Calculated properties

Formula	System	Functional	Distance between As and its nearest O neighbour [Å]	Radial force constant of the shortest As–O pair [eV/Å²]	Interatomic distance r_As–O (2nd nearest O) [Å]	Radial As–O force constant kr (2nd closest neighbouring O atom) [eV/Å²]	As–O distance (3rd nearest O atom) [Å]	Spring constant for stretching between arsenic and the 3rd closest oxygen atom [eV/Å²]
m-HfO2	As substitutional on Hf (AsHf), defect charge of +1	PBEsol	1.82	8.8	1.85	6.1	1.86	7.1